Calculated properties

Q: What does r2SCAN give for a Zn atom (neighbours O at 1.96, 1.98, 2.01, 2.08 and 2.28 Å; nearest metal Ga at 2.86 Å; 4.99 Å from the defect) at an O vacancy holding one H (charge 0; as H on metal; the missing O was bonded to 1 In, 1 Ga and 1 Zn; nearest metals Ga at 2.1 Å, Zn at 2.2 Å, In at 2.2 Å, Zn at 3.3 Å and Zn at 3.5 Å) in amorphous In-Ga-Zn oxide (In:Ga:Zn = 1:3:6) (remark: not checked against measurements; a learned potential made the glass; it may ionize in a larger cell; the isotropic part lacks core polarization; this form is never the stable one in HSE06)?
A: The isotropic ⁶⁷Zn hyperfine coupling constant is 32.3 MHz, the smallest-magnitude principal value of the ⁶⁷Zn hyperfine tensor is 31.6 MHz, the ⁶⁷Zn hyperfine tensor eigenvalue of second-largest magnitude is 31.9 MHz and the principal ⁶⁷Zn hyperfine coupling constant of largest magnitude is 33.4 MHz.

Q: What does HSE06 on r²SCAN geometries give for a Zn atom (neighbours O at 1.96, 1.99 and 2.36 Å; nearest metal Zn at 2.86 Å; 1.81 Å from the defect) with the most spin in its sphere at an O vacancy (charge +1; the missing O was bonded to 2 Ga and 2 Zn; nearest metals Zn at 1.8 Å, Zn at 1.8 Å, Ga at 2.1 Å, Ga at 2.4 Å and Ga at 3.5 Å) in amorphous oxide of Ga and Zn in the atomic ratio 2:1 (remark: not checked against measurements; a learned potential made the glass; the isotropic part lacks core polarization; this form is never the stable one in HSE06)?
A: The isotropic ⁶⁷Zn hyperfine coupling constant is 480 MHz, the smallest-magnitude principal value of the ⁶⁷Zn hyperfine tensor is 469 MHz, the ⁶⁷Zn hyperfine tensor eigenvalue of second-largest magnitude is 472 MHz and the principal ⁶⁷Zn hyperfine coupling constant of largest magnitude is 499 MHz.

Task: estimate the r2SCAN result for a Zn atom (neighbours O at 1.95, 1.98, 1.98 and 2.13 Å; nearest metal Zn at 2.66 Å; 4.02 Å from the defect) at an O vacancy holding one H (charge 0; as H on metal; the missing O was bonded to 1 Ga and 3 Zn; nearest metals Zn at 1.9 Å, Zn at 2.1 Å, Ga at 2.1 Å, Zn at 3.0 Å and Ga at 3.3 Å) in amorphous oxide of Ga and Zn in the atomic ratio 1:1 (remark: not checked against measurements; a learned potential made the glass; the structure isn't a minimum in HSE06; it may ionize in a larger cell; the isotropic part lacks core polarization; this form is never the stable one in HSE06).
Answer: isotropic ⁶⁷Zn hyperfine coupling constant 82.2 MHz, smallest-magnitude principal value of the ⁶⁷Zn hyperfine tensor 78.7 MHz, ⁶⁷Zn hyperfine tensor eigenvalue of second-largest magnitude 80.3 MHz and principal ⁶⁷Zn hyperfine coupling constant of largest magnitude 87.4 MHz